How well do first-principles methods describe Ce2Sn5 (Cmmm)?

Band gap: calculated: DFT (r2SCAN) 0.00 eV; r2SCAN+rVV10 0.00 eV | lab: 0 eV (a metal, no gap)